First-principles data

When antimony incorporated on the nitrogen sublattice (Sb_N) in wurtzite AlN (net spin 1 μB at charge +1 and 0 μB at charge 0) is calculated with r²SCAN (remark: such energies were too low in their lab check), the Eem^vert (e⁻ capture, initial q = +1) is 2.66 eV, the vertical optical transition energy for electron ionization at q = 0 is 4.06 eV, the vertical optical emission energy, defect to valence band, charge 0 before capture is 0.85 eV and the E_opt (vertical), hole photoionization to the valence band from charge +1 is 2.25 eV.
When a magnesium–hydrogen defect pair (Mg_Si–H_i) in β-Si3N4 (net spin 1 μB at charge 0 and 0 μB at charge -1, in a metastable form at charge 0) is calculated with DD-r2SCAN (remark: such values missed their lab check), the Eem^vert (e⁻ capture, initial q = 0) is 4.94 eV and the E_opt (vertical), hole photoionization to the valence band from charge 0 is 2.01 eV.
When B on C's site next to a vacancy of C in C (space group Fd-3m) (net spin 1 μB at charge -2 and 0 μB at charge -3) is calculated with HISS (remark: the pair isn't bound at some charges; an unsure charge correction; such values missed their lab check), the Eem^vert (e⁻ capture, initial q = -2) is 0.21 eV, the vertical optical transition energy for electron ionization at q = -3 is 0.62 eV, the vertical optical emission energy, defect to valence band, charge -3 before capture is 5.40 eV and the E_opt (vertical), hole photoionization to the valence band from charge -2 is 5.81 eV.
We ran DD-r2SCAN on ruthenium incorporated on the titanium sublattice (Ru_Ti) in rutile (TiO2) (net spin 1 μB at charge +3 and 2 μB at charge +2) (remark: depends on the cell's size; such values missed their lab check) and found that its Eem^vert (e⁻ capture, initial q = +3) is 2.28 eV.